DFT results

| Crystal | Symmetry | System | Method | Remark | Result | experimental value |
|---|---|---|---|---|---|---|
| copper interstitial in amorphous InGaZnO4 | - | energetically preferred site of each cell, arithmetic mean over cells | DD-PBE0 on r2SCAN geometries | not checked against measurements; a learned potential made the glass | E(2+/+) - E_VBM 2.50 eV | - |
| 2H-WSe2 | - | Ge_{W} defect | G₀W₀@r2SCAN + r2SCAN+rVV10 relaxation energies | not converged with the cell's size; not checked against measurements | E(-/2-) - E_VBM 0.99 eV | - |
| InSb | - | Ge_{In} defect | DD-RSH-CAM + a hydrogenic model with r2SCAN's band mass | an unsure finite-size correction; spin-orbit coupling matters here, and is left out; this method missed its lab check | E(+/0) - E_VBM 0.44 eV; E_CBM - E(+/0) 0.00 eV | - |
| one extra Co atom in amorphous SiC:H containing 42% H | - | energetically preferred site of each cell, arithmetic mean over cells | r2SCAN+rVV10 on r2SCAN geometries | not checked against measurements; the glass is a bond-switching model; charge or spin leaves the guest in some cells; inside a band | E(2+/+) - E_VBM -0.33 eV | - |
| monoclinic HfO2 | - | N_{O}-Mg_{Hf}, most stable configuration of each charge state | DD-r2SCAN | not checked against measurements | E(2+/+) - E_VBM 2.44 eV; pressure derivative of the (+2/+1) level position above the valence-band maximum -7 meV/GPa; linear pressure coefficient of E_CBM − ε(+2/+1) 15 meV/GPa | - |
| low quartz (SiO2) | - | Au_{i} defect | DD-RSH-CAM | a lower state may be missing; spin-orbit coupling matters here, and is left out; less sure for a partly filled d or f shell; the carriers may be the host's own; a charge may not be stable; the host's gap may be too wide; this method missed its lab check | E(3+/2+) - E_VBM 0.32 eV; E_CBM - E(3+/2+) 10.60 eV; E(2+/+) - E_VBM 2.53 eV; E_CBM - E(2+/+) 8.40 eV | - |
| bixbyite Y2O3 | - | P_{i} defect | DD-RSH-CAM | a lower state may be missing; the host's gap may be too wide; this method missed its lab check | E(3+/+) - E_VBM 4.39 eV; E_CBM - E(3+/+) 2.69 eV; E(+/-) - E_VBM 4.84 eV; E_CBM - E(+/-) 2.24 eV; E(-/3-) - E_VBM 5.16 eV; E_CBM - E(-/3-) 1.92 eV | - |
| AlAs | - | V_{Al} defect, most stable configuration of each charge state | DD-r2SCAN | the spin is unsure; not checked against measurements | E(0/-) - E_VBM 0.85 eV; pressure derivative of the (0/-1) level position above the valence-band maximum -11 meV/GPa; linear pressure coefficient of E_CBM − ε(0/-1) -7 meV/GPa | - |
| h-BN | P63/mmc | As_{B} defect | r2SCAN+rVV10 with HSE06 band edges | the host's gap may be too narrow | E(+/0) - E_VBM 0.86 eV; E_CBM - E(+/0) 4.65 eV; E(0/2-) - E_VBM 5.12 eV; E_CBM - E(0/2-) 0.39 eV | - |
| MgO | Fm-3m | Sb on Mg's site | DFT-HSE06 | a charge may not be stable; the host's gap may be too narrow | E(+/0) - E_VBM 5.92 eV; E_CBM - E(+/0) 0.62 eV; E(0/-) - E_VBM 5.96 eV; E_CBM - E(0/-) 0.58 eV | - |
| alpha-Si3N4 | - | Fe_{i} defect | G₀W₀@r2SCAN + r2SCAN relaxation energies | a lower state may be missing; less sure for a partly filled d or f shell; the host's gap may be too narrow; not converged with the cell's size; not checked against measurements | E(2-/3-) - E_VBM 5.71 eV | - |
| α-Ga2O3 | R-3c | Au_{Ga} defect | DFT-HSE06 | spin-orbit coupling matters here, and is left out; less sure for a partly filled d or f shell; the host's gap may be too narrow | E(2+/+) - E_VBM 1.89 eV; E_CBM - E(2+/+) 2.75 eV; E(+/0) - E_VBM 2.33 eV; E_CBM - E(+/0) 2.31 eV; E(0/-) - E_VBM 3.18 eV; E_CBM - E(0/-) 1.46 eV | - |
| InGaZnO4 | P2/m | vacancy of Zn, with its cations ordered, net spin 1 μB at charge -1 and 0 μB at charge -2 | DFT-r2SCAN | one charge is never the lowest (negative U); this method missed its lab check | E(-/2-) - E_VBM 0.51 eV; E_CBM - E(-/2-) 1.28 eV | - |
| Ge | - | Cu_{i} defect | HSE06 + a hydrogenic model with r2SCAN's band mass | an unsure finite-size correction; a lower state may be missing; spin-orbit coupling matters here, and is left out; too shallow, from the light mass at Γ; less sure for a partly filled d or f shell; this method missed its lab check | E(+/0) - E_VBM 0.76 eV; E_CBM - E(+/0) 0.00 eV | Ge (Fd-3m): defect level above the valence band 0.23 eV (for Cu, interstitial Cu, deep donor, level H3, p-type, DLTS), defect level above the valence band 0.23 eV (single crystal, for Cu, interstitial, deep donor, DLTS) |
| corundum (Al2O3) | - | Li_{Al} defect | DD-RSH-CAM | the host's gap may be too wide | E(2+/+) - E_VBM 0.87 eV; E_CBM - E(2+/+) 9.11 eV; E(+/0) - E_VBM 2.07 eV; E_CBM - E(+/0) 7.91 eV; E(0/-) - E_VBM 2.42 eV; E_CBM - E(0/-) 7.56 eV | - |
| 4H-SiC | - | H_{i}-P_{Si}, hexagonal Si site, spin moment 1 μB in charge state +1 and 0 μB in charge state 0, metastable in charge state 0 | DD-r2SCAN | one charge is never the lowest (negative U) | E(+/0) - E_VBM 1.59 eV; E_CBM - E(+/0) 1.92 eV | - |